Calculated properties

When an O atom (bonded to 2 In, 1 Ga and 1 Zn; 3.37 Å from the defect) at two interstitial H from a split H2 (charge 0; as one H on metal and a hydroxyl; the metals nearest to either H are Zn at 1.9 Å, In at 1.9 Å, Ga at 2.4 Å, In at 2.5 Å and Zn at 3.2 Å) in amorphous InGaZnO4 of low density (4.75 g/cm³) is calculated with r2SCAN (remark: such values missed their lab check; a learned potential made the glass), the C_Q(¹⁷O) is 1.85 MHz and the quadrupolar asymmetry is 0.71.
When an O atom (bonded to 1 In and 3 Zn; 3.94 Å from the defect) at interstitial H (charge +1; as a hydroxyl; nearest metals Zn at 2.4 Å, Zn at 2.6 Å, In at 2.7 Å, In at 2.9 Å and In at 2.9 Å) in non-crystalline In-Zn oxide of metal composition In:Zn = 2:1 is calculated with r2SCAN (remark: such values missed their lab check; a learned potential made the glass), the C_Q(¹⁷O) is 1.29 MHz and the quadrupolar asymmetry is 0.47.